Calculated properties

beryllium bismuth oxide BeBiO<sub>3</sub> (R3)
functional: DFT (PBEsol)
remark: doubtful
static dielectric constant: 18.1

zinc cadmium oxide ZnCd<sub>3</sub>O<sub>8</sub> (R-3)
functional: DFT (PBEsol)
static dielectric constant: 10.9

GaN (gallium nitride) (R3m), +1.6% biaxial strain in the (0001) plane
functional: r2SCAN+D4
static dielectric constant: 10.2
experiment: unstrained GaN (wurtzite, P63mc): static permittivity = 8.9

Ge2 O6 Zr1 (P-31m), +4.5% shear strain between [11-20] and [0001]
functional: DFT (PBEsol)
static dielectric constant: 23.9